Computed values

In4Al3P5As2 (space group R3m), +2% uniaxial strain along [11-20]
functional: GGA-PBEsol
energy relative to the unstrained cell: 2.728 meV/atom
uniaxial stress, positive in tension: 1.826 GPa

ZnSnP14 (space group Pnma), -1.5% uniaxial strain along [010]
functional: WC
energy relative to the unstrained cell: 2.133 meV/atom
uniaxial stress, positive in tension: -2.383 GPa

K2NiH4 (space group I4/mmm), +2.25% shear strain between [001] and [100]
functional: r2SCAN meta-GGA
energy relative to the unstrained cell: 0.238 meV/atom
shear stress: 0.189 GPa

TiVGe4 (space group F222), +0.8% biaxial strain in the (001) plane
functional: SevenNet-l3i5 (machine-learned potential)
energy relative to the unstrained cell: 1.218 meV/atom
mean in-plane stress, positive in tension: 1.542 GPa

Mg2GeSe4 (space group Fd-3m), +1.5% biaxial strain in the (001) plane
functional: r2SCAN meta-GGA
energy relative to the unstrained cell: 2.601 meV/atom
mean in-plane stress, positive in tension: 1.216 GPa

orthorhombic CsPbBr3, +2% uniaxial strain along [001]
functional: r2SCAN meta-GGA
energy relative to the unstrained cell: 0.766 meV/atom
uniaxial stress, positive in tension: 0.339 GPa

ordered SrAgP0.5Sb0.5 (space group P-6m2), +1.5% biaxial strain in the (10-10) plane
functional: GGA-PBEsol
energy relative to the unstrained cell: 3.169 meV/atom
mean in-plane stress, positive in tension: 1.328 GPa

W4Ta3Mo9 (space group Pm-3m), +0.8% biaxial strain in the (110) plane
functional: PET-OMAD-S (machine-learned potential)
energy relative to the unstrained cell: 2.363 meV/atom
mean in-plane stress, positive in tension: 2.928 GPa

paraelectric BaAl2O4, +2.4% biaxial strain in the (0001) plane
functional: MACE-MPA-0 (machine-learned potential)
energy relative to the unstrained cell: 9.724 meV/atom
mean in-plane stress, positive in tension: 4.050 GPa

Ag2VPO6 (space group C2/m), +2% biaxial strain in the (100) plane, other dimensions held
functional: r2SCAN meta-GGA
energy relative to the unstrained cell: 6.246 meV/atom
mean in-plane stress, positive in tension: 4.455 GPa

ordered AlP0.2Sb0.8 (space group R3m), +1.5% biaxial strain in the (0001) plane, other dimensions held
functional: GGA-PBEsol
energy relative to the unstrained cell: 5.058 meV/atom
mean in-plane stress, positive in tension: 1.949 GPa

3R-CuAlO2, -2% uniaxial strain along [0001]
functional: LAK
energy relative to the unstrained cell: 7.377 meV/atom
uniaxial stress, positive in tension: -11.17 GPa

WGaP (space group C2), +1.5% biaxial strain in the (001) plane
functional: MACE-MPA-0 (machine-learned potential)
energy relative to the unstrained cell: 4.069 meV/atom
mean in-plane stress, positive in tension: 3.025 GPa

ordered Hf0.5Zr0.5V3Ge2 (space group Amm2), -2.4% biaxial strain in the (001) plane
functional: MACE-MPA-0 (machine-learned potential)
energy relative to the unstrained cell: 15.18 meV/atom
mean in-plane stress, positive in tension: -7.011 GPa

Mo3RuCN (space group Imm2), +1% uniaxial strain along [100]
functional: GGA-PBEsol
energy relative to the unstrained cell: 1.798 meV/atom
uniaxial stress, positive in tension: 5.008 GPa

Zn2TiO4 (space group P4322), -0.75% biaxial strain in the (001) plane
functional: PET-OMat-S (machine-learned potential)
energy relative to the unstrained cell: 0.723 meV/atom
mean in-plane stress, positive in tension: -1.397 GPa

Rb2MnFeC6N6 (space group Fm-3m), +0.5% uniaxial strain along [111]
functional: PET-OMat-S (machine-learned potential)
energy relative to the unstrained cell: -0.002 meV/atom
uniaxial stress, positive in tension: 0.046 GPa

ordered Hf0.5Zr0.25Ti0.25N (space group C2/m), -1.5% biaxial strain in the (100) plane
functional: PET-MAD-S 1.6 (machine-learned potential)
energy relative to the unstrained cell: 6.093 meV/atom
mean in-plane stress, positive in tension: -5.799 GPa

In5P3Sb2 (space group Imm2), +3% biaxial strain in the (001) plane
functional: GAM
energy relative to the unstrained cell: 11.04 meV/atom
mean in-plane stress, positive in tension: 1.873 GPa

AgInGa5 (space group P4/mmm), +2.4% biaxial strain in the (110) plane
functional: GGA-PBEsol
remark: doubtful
energy relative to the unstrained cell: -0.174 meV/atom

Ba2LaTaO6 (space group C2/m), +0.5% uniaxial strain along [100]
functional: GGA-PBEsol
energy relative to the unstrained cell: 0.152 meV/atom
uniaxial stress, positive in tension: 0.769 GPa

NiRh3Co4 (space group P4mm), -0.75% uniaxial strain along [110]
functional: MACE-MPA-0 (machine-learned potential)
energy relative to the unstrained cell: 0.418 meV/atom
uniaxial stress, positive in tension: -1.451 GPa

gamma′-TaCo3, -3% uniaxial strain along [111]
functional: EAM (force field)
energy relative to the unstrained cell: 10.36 meV/atom
uniaxial stress, positive in tension: -8.852 GPa

Ti3Cu4 (space group I4/mmm), +1.5% uniaxial strain along [110]
functional: EAM (force field)
energy relative to the unstrained cell: 0.968 meV/atom
uniaxial stress, positive in tension: 1.490 GPa

Pb5MgSe3Te3 (space group P3m1), -3% biaxial strain in the (11-20) plane
functional: GFN1-xTB (tight binding)
energy relative to the unstrained cell: 17.90 meV/atom
mean in-plane stress, positive in tension: -3.727 GPa

double perovskite Cs2NaYBr6, +0.8% biaxial strain in the (001) plane
functional: BLYP
energy relative to the unstrained cell: 0.537 meV/atom
mean in-plane stress, positive in tension: 0.263 GPa

TaAs2 (space group C2/m), +2% biaxial strain in the (001) plane
functional: MS-B86bl
energy relative to the unstrained cell: 12.98 meV/atom
mean in-plane stress, positive in tension: 5.653 GPa

URuGa5 (space group P4/mmm), +1.2% shear strain between [110] and [001]
functional: PET-OMat-S (machine-learned potential)
remark: not the ground state
energy relative to the unstrained cell: 0.639 meV/atom
shear stress: 0.936 GPa

LiNbO2 (space group P63/mmc), -3.6% uniaxial strain along [11-20]
functional: SevenNet-0 (machine-learned potential)
energy relative to the unstrained cell: 7.503 meV/atom
uniaxial stress, positive in tension: -6.885 GPa

ordered Si0.5Sn0.5 (space group P4122), +5.4% shear strain between [100] and [001]
functional: r2SCAN meta-GGA
energy relative to the unstrained cell: 11.46 meV/atom
shear stress: 2.462 GPa

La3Cu3Sb4 (space group I-43d), +0.75% biaxial strain in the (110) plane
functional: PET-OMat-S (machine-learned potential)
energy relative to the unstrained cell: 1.178 meV/atom
mean in-plane stress, positive in tension: 1.025 GPa

La2InO2 (space group I4/mmm), -1.6% biaxial strain in the (001) plane
functional: PET-OMAD-S (machine-learned potential)
energy relative to the unstrained cell: 3.959 meV/atom
mean in-plane stress, positive in tension: -1.247 GPa